First-principles data

Formula	Space group	System	Functional	Remark	Result
amorphous Ga-Zn oxide (Ga:Zn = 1:1)	-	Ga atom (bonded to 5 O; 2.76 Å from the defect) at interstitial H (charge +1; as a hydroxyl; nearest metals Ga at 2.3 Å, Zn at 2.4 Å, Zn at 2.5 Å, Ga at 2.7 Å and Ga at 2.8 Å)	DFT-r2SCAN	such values missed their lab check; a learned potential made the glass	C_Q (e²qQ/h) of ⁷¹Ga -19.7 MHz; η$_Q$ 0.15
aluminum nitride (AlN)	-	titanium–zinc defect pair (TiAl–ZnAl), charge +1, spin 1/2, about Cs symmetry, nucleus: Al with 4 N at 1.87 to 1.90 Å, 1.9 Å from the atom with the most spin, mean of 2 alike	DFT-HSE06	the isotropic part lacks core polarization	aluminum-27 A-tensor principal value closest to zero -21.9 MHz; intermediate-magnitude principal value of the ²⁷Al hyperfine tensor -24.3 MHz; largest-magnitude principal component of A(²⁷Al) -25.0 MHz
gaseous Co(CO)(NO)(PF3)	-	name: carbonyl(nitrosyl)(trifluorophosphine)cobalt	binary-encounter-Bethe (BEB) theory on G0W0 levels//ωB97X-D3(BJ)	not checked against measurements; spin-contaminated	total ionization cross section at an incident electron energy of 10 eV 0.291 Å²; total ionization cross section at an incident electron energy of 12 eV 0.840 Å²; total ionization cross section at an incident electron energy of 15 eV 1.66 Å²; total ionization cross section at an incident electron energy of 20 eV 3.83 Å²; total ionization cross section at an incident electron energy of 30 eV 8.46 Å²; total ionization cross section at an incident electron energy of 50 eV 13.3 Å²
reaction Ni(CH2CHCH2)(Cp)* → Ni(CH2CHCH)(Cp)* + H* on Si-terminated NiSi2(111) precovered with 7.8 Cl per nm²	-	slab area 1.15 × 10⁻¹⁴ cm² per cell	RPBE//rev-vdW-DF2	the surface itself rearranges; the layer rearranges into a higher form than its reference, and a lower one may exist; it binds differently on the clean surface	transition-state energy relative to that on the clean surface, both referenced to the gas phase 2.33 eV
O₂Si≡Si• centre near the SiO$_2$/Si(110) interface	-	1.4 Å into the amorphous SiO2 from interface 1, total charge 0, reaction: Si-Cl + H2O → Si-OH + HCl	HSE06 + transition-state theory with a kT/h prefactor	one path at one site in one model; a higher saddle may be missing; not checked against measurements	common logarithm of the forward rate coefficient in s⁻¹, with zero-point correction, at 125 °C -1.0; common logarithm of the forward rate coefficient in s⁻¹, with zero-point correction, at 400 °C 4.9; decadic logarithm of the ZPVE-corrected rate constant of the reverse reaction in s⁻¹ at 125 °C -2.3; decadic logarithm of the ZPVE-corrected rate constant of the reverse reaction in s⁻¹ at 400 °C 4.1
reaction Ta(HN(CH3)2)(N(CH3)2)3N* → Ta(N(CH3)2)3N* + HN(CH3)2* on N-terminated ε-TaN(10-11)	-	-	r2SCAN+rVV10//rev-vdW-DF2	this method puts whole depositions too far uphill	reaction energy with each species adsorbed separately -1.60 eV
amorphous InGaZnO$_4$ with an amorphous HfO$_2$ overlayer	-	O atom (bonded to 1 O at 1.48 Å and 3 Hf at 2.18 to 2.66 Å; 5.3 Å from the defect's centre; 4.0 Å into the amorphous HfO2 from the interface) at an O vacancy with added 2 F (charge +2; 0.9 Å into the amorphous HfO2 from the interface) in a stack	r2SCAN ΔSCF on HSE06 geometries	atoms' shifts narrowly missed their lab check; one small model of the interface; includes a wider rearrangement of the stack; atoms move off their sites; a final state kept from drawing electrons into an empty level	E$_B$ − ⟨E$_B$⟩ for O 1s (average taken inside the amorphous HfO$_2$ without the defect) 2.57 eV
beta-Ga2O3	C2/m	C on O's site next to interstitial Li, charge 0, spin 1/2, on the O site with 4 Ga at a mean 2.01 Å, about C1 symmetry, nucleus: Ga with 5 O at 1.95 to 2.17 Å and 1 C at 2.05 Å, 2.05 Å from the atom with the most spin	r2SCAN on HSE06 geometries	this charge is never the stable one	C$_Q$(⁶⁹Ga) -35.0 MHz; net spin within the atom's Voronoi cell 0.019 electrons
chromium at the coincidence-lattice interface of iridium (111) with the titanium-terminated (111) face of TiN	-	solute coverage 1 atom per 1.02 nm², 16:13 coincidence cell, 13.9° rotation, TiN strained 0.8% and 0.8%	DFT-r2SCAN	this method missed its lab check; an idealized interface, with no sites tried inside the TiN; the conductor would break within itself first	solute-induced change in the work of separation per solute atom in the Rice-Wang model, solute on the TiN side after fracture (negative = embrittling) 1.41 eV; change in ideal work of separation per unit area on solute segregation, solute remaining on the TiN surface 0.22 J/m^2
surface reaction SiH$_2$I$_2$(a) → SiH$_2$I(a) + I(a) on the Si termination of TaSi$_2$(10$\bar{1}$2) in the presence of 11.8 preadsorbed Si atoms per nm²	-	slab area 1.53 × 10⁻¹⁴ cm² per cell	rev-vdW-DF2	not checked against measurements	reaction energy with each species adsorbed separately -1.20 eV
amorphous phase of Si$_4$O$_5$N$_2$	-	reaction Si-O + HCl → Si-Cl + H-O of one molecule with one Si-O bond, at a typical Si–O–Si linkage of 167°, breaking bond 1.61 Å, target Si bonded to 2 O and 2 N, leaving O to 2 Si	PBE0-D3(BJ) on r2SCAN+rVV10 geometries	a learned potential made the glass	calculated zone-center band gap of the bare supercell before adding the molecule 6.07 eV; calculated cell bandgap at the Γ point with the molecule adjacent, prior to reaction 6.14 eV; calculated HOMO–LUMO gap of the product cell at Γ 6.13 eV
gallium zinc oxide (amorphous, 2 Ga per 1 Zn)	-	O atom (bonded to 2 Ga and 1 Zn; 3.28 Å from the defect) at interstitial H (charge -1; as a hydroxyl; nearest metals Ga at 2.3 Å, Zn at 2.4 Å, Ga at 2.5 Å, Ga at 2.5 Å and Zn at 2.7 Å)	DFT-r2SCAN	not checked against measurements; a learned potential made the glass; metals trap two of the electrons; includes a lasting rearrangement of the glass; without the cell's charged background, about 0.2 eV higher per unit of positive charge; with the core hole its sign may differ	ΔE$_B$(O 1s, initial state) with respect to the pristine-film O average 0.01 eV; initial-state O 1s core-level binding energy shift relative to the same atom in the defect-free structure 0.30 eV
beta-silicon nitride	-	carbon–vacancy defect pair (CN–VN), at N sites with 3 Si neighbors (average 1.73 Å) and 3 Si neighbors (average 1.74 Å), spin moment 0 μB in the 0 charge state and 1 μB in the -1 charge state	DFT-r2SCAN	such values missed their lab check	relaxation energy in charge state 0, from the equilibrium geometry of charge state -1 1.06 eV; Huang–Rhys factor for lattice relaxation after the charge-state change -1 → 0, evaluated in charge state 0 38; ħω_eff, charge state q = 0, along the 0/-1 configuration coordinate 23 meV; relaxation energy in charge state -1, from the equilibrium geometry of charge state 0 1.50 eV; Huang–Rhys factor for lattice relaxation after the charge-state change 0 → -1, evaluated in charge state -1 40; ħω_eff, charge state q = -1, along the 0/-1 configuration coordinate 33 meV
GaF$_3$(01$\bar{1}$2) (5-fold-coordinated site)	-	reaction Ga* + 3 F* + NMe3(g) → Ga vacancy + GaF3(NMe3)(g) at a top Ga atom (originally bonded to 5 F), periodic surface cell, 2.01 nm² in area	r2SCAN+rVV10	not checked against measurements	energy of the overall reaction per atom removed 2.72 eV
clean (0001) surface of cobalt	-	W atom (in Cl4W; bonded to 4 Cl, and to 4 Co of the surface) of the adsorbed product of the step WCl5 → WCl4* + Cl*, 1.19 nm⁻² coverage	PBEsol ΔSCF on r2SCAN+rVV10 geometries	not checked against measurements; the program warned about the relaxation's electronic state; the product may have lower forms; about the mean of a spin-split line; less sure for a transition metal in a compound	work-function-corrected W 4f7/2 binding energy shift vs. W with 6 bonded F neighbours in WF$_6$ vapour (Φ of the adsorbate-free surface added) -7.79 eV
gaseous Cu(acac)(py)	-	name: (acetylacetonato)(pyridine)copper	r2SCAN-D4//ωB97X-D3(BJ)	not checked against measurements	electron affinity (adiabatic) 0.50 eV; vertical detachment energy of the anion 0.62 eV
bare Al(111)	-	ordered monolayer of the thiol C11H24OS (R-SH → RS* + ½ H2, R = 11-hydroxyundecyl), 4.15 molecules per nm², 2 per cell	rev-vdW-DF2	not checked against measurements; a thicker slab binds a little more weakly	monolayer formation energy per molecule from the uncoated substrate and the vapor (negative values favorable) -2.16 eV; monolayer formation energy per unit area from the uncoated surface and the gas (negative if favourable) -9.0 eV/nm²
interstitial N at the coincidence interface of C54 TiSi2(001) with N-terminated wurtzite AlN(000-1)	-	a single solute atom per 0.79 nm², 4:9 in-plane cell ratio, misoriented by 0.1°, AlN strained 2.5%/1.9%, shortest axis taken as a and longest as c	RPBE	not checked against measurements; an idealized interface, with no sites tried inside the AlN	E$_{seg}$ at the most stable site, relative to a bulk TiSi$_2$ interstitial site (negative = bound) -1.95 eV
InAlP$_2$	No. 115	iridium atom occupying an indium lattice site (IrIn)	r2SCAN with HSE06 band edges	-	no-phonon line energy for hole trapping by the defect in charge state -1 1.38 eV; reorganisation energy λ for hole capture by a centre of charge -1 0.14 eV; mean phonon energy E$_{ph}$ for capture of a hole by the -1 charge state 36 meV; lower limit of the Huang-Rhys parameter for hole capture at q = -1 4.1; classical hole capture barrier from the configuration coordinate diagram (initial charge -1) 2.65 eV; emission FWHM at 300 K for hole capture in charge state -1 0.22 eV
amorphous phase of SrTiO$_3$	-	reaction Sr-O + NH3 → Sr-NH2 + H-O of one molecule with one Sr-O bond, single 2.54 Å bond chosen for low E$_{TS}$, 6 O around the attacked Sr, 1 Ti and 3 Sr around the leaving O, whose other bonds make 98°, 109° and 133° with this one	PBE0-D3(BJ) on r2SCAN+rVV10 geometries	barely checked against measurements; a learned potential made the glass; other bonds change too; probably about 0.2 eV too low, to judge by coupled cluster on molecules; the search is unsure in glasses with a metal; the attacked bond doesn't fully break	barrier height ΔE‡ relative to the infinitely separated molecule and glass 0.17 eV; E$_{act}$ with respect to the molecule's most favorable state next to the bond 0.53 eV
Pca2_1 Hf$_{0.5}$Zr$_{0.5}$O$_2$(111) ferroelectric capacitor with Ir(111) electrodes under short-circuit boundary conditions	-	6 cation planes thick, ordered alloy, fcc Ir strained to fit the film, abrupt single-domain model, polarization counted from cubic fluorite, with 1 O added for each outermost cation at its top interface, polarized away from the top interface	LDA on r2SCAN+rVV10 geometries	not checked against measurements	electric field in the film perpendicular to the interfaces (positive in the polarisation direction) -5.4 MV/cm
bare Ta(110)	-	ordered monolayer of the phosphonic acid C8H19O3P (R-PO(OH)2 → RPO3* + H2, R = octyl), 4.35 molecules per nm², 1 per cell	BEEF-vdW on rev-vdW-DF2 geometries	this kind of calculation missed its lab check; such changes were mostly too negative	overlayer-induced change in work function ΔW -2.06 eV
alpha-alumina	-	nitrogen–vacancy defect pair (NO–VO), spin magnetic moments of 0 and 1 μB in charge states +3 and +2, respectively, metastable in charge state +3	HISS	a lower electronic state was found; the carrier changes its orbital on the way; one vibration describes it poorly; such barriers missed their lab check, and real ones can be far lower	electron capture barrier from Marcus theory (initial charge state +3) 1.36 eV; E$_b$,p (classical, CC diagram, q = +2 before capture) 0.38 eV; Marcus barrier for valence-band hole capture by the +2 charge state 0.37 eV
the reaction Rh(acac)(cod)* → Rh(acac)* + cod* on Rh(111) precovered with 10.2 H per nm²	-	1.57 nm² cell, acac: acetylacetonate, cod: 1,5-cyclooctadiene	harmonic transition-state theory on RPBE//rev-vdW-DF2	only an estimate, as no saddle converged; may be too fast, as any rise to the separated fragments isn't counted; the reactant is unbound in this method, so this means little	log10(k$_f$/s⁻¹) at 200 °C 1.2; log10(k$_f$/s⁻¹) at 300 °C 3.9; log10(k$_f$/s⁻¹) at 400 °C 5.7
Sn diffusion along the coincidence-site-lattice interface between Cu(111) and β-Si$_3$N$_4$(0001)	-	commensurate 9:1 interface supercell, rotated 0°, Si$_3$N$_4$ strained -0.3%/-0.3%	DFT-r2SCAN	this method missed its lab check; an idealized interface; may depend on the cell's width	change in diffusion activation energy from bulk to boundary (direction of lowest activation energy) -0.02 eV; activation energy in the easiest direction minus the bulk value, plus the segregation energy -0.45 eV
InAl$_3$As$_4$	No. 215	silicon atom occupying an arsenic lattice site (SiAs), ordered alloy, at the chemical-potential limit that minimizes the defect formation energy, μ_Si = 0 eV and μ_As = -0.78 eV referenced to the elements	r2SCAN with HSE06 band edges	the defect may not keep this charge in a larger cell; not checked against measurements	formation energy E$_f$ of the defect with charge +2 for a Fermi level at the top of the valence band 2.64 eV; formation energy E$_f$ of the defect with charge +1 for a Fermi level at the top of the valence band 1.99 eV
SiO$_2$(101) (α-cristobalite, 4.9 single silanols/nm²)	-	band of the Si-O stretch of OH bonded to Si (mixed with the bend of OH bonded to Si; motion of the slab's own bonds; the 3rd highest in wavenumber of 3 such; one mode per cell) at the reacting site after the step O-H* + SiPh(OMe)3 → O-SiPh(OMe)2* + MeOH, computational cell 1.6 nm² in area	DFT-PBEsol	another conformer than in r2SCAN+rVV10; the product may have lower forms	average length of the stretching bonds 1.638 Å
indium gallium oxide (amorphous, 1 In per 1 Ga)	-	Ga atom (bonded to 4 O at 1.86 to 1.90 Å), non-defective cell, melt-quench realization 8	r2SCAN with semicore states	such values missed their lab check; a learned potential made the glass	C_Q (e²qQ/h) of ⁷¹Ga -14.4 MHz
In_Si near the a-SiO$_2$/a-InGaZnO$_4$ interface	-	at a depth of 2.1 Å in amorphous SiO$_2$ from interface 1, 4-fold coordinated by O	DFT-HSE06	one site in one model; its depth differs with its charge	total spin magnetisation in charge state +1 0.00 Bohr magnetons; nearest-neighbor distance of the In atom, to O, charge state +1 1.943 Å; IAO atomic charge of In for the defect in charge state +1 1.23 e
reaction SiH$_4$* → SiH$_3$* + H* on Co/Si-terminated CoSi(100) precovered with 1.9 (EtCp) per nm²	-	slab area 1.56 × 10⁻¹⁴ cm² per cell	r2SCAN+rVV10//rev-vdW-DF2	not checked against measurements; it may split as it lands; the slab's lower magnetic state isn't used	reaction energy with each species adsorbed separately -0.46 eV
H_fcc/Ru(0001) at θ_H = 1	-	N atom (bonded to 3 C and Al) of intact adsorbed AlH3(NMe3), 0.99 nm⁻² coverage	RPBE ΔSCF on r2SCAN+rVV10 geometries	not checked against measurements; the hole is probably overscreened in this small cell	core-level N 1s binding-energy shift (relative to N bonded to 3 C and Al in gaseous AlH3(NMe3), after adding the adsorbate-free surface's work function) -0.42 eV
(111) face of bare gold	-	ordered monolayer of C6H6O (R-OH → RO* + ½ H2, R = phenyl), 3.92 molecules/nm², 2 per cell	r2SCAN+rVV10 on rev-vdW-DF2 geometries	not checked against measurements; without the herringbone reconstruction	monolayer formation energy per molecule from the uncoated substrate and the vapor (negative values favorable) 0.37 eV; substrate workfunction (WF) before SAM deposition 5.30 eV